First-principles data

LaAuGa6 in P4/mmm (-1% biaxial strain in the (100) plane) was studied in HSE06, where its density of states N(E) averaged over approximately EF ± 0.2 eV equals 0.189 states/eV per atom, its strain energy equals 1.533 meV/atom and its mean in-plane stress σ∥ (positive = tensile) equals -1.430 GPa.
Sc2VZnN in No. 123 was studied in LDA (remark: doubtful: it includes the strain energy of another functional's geometry), where its E_form equals -1.0 eV/atom.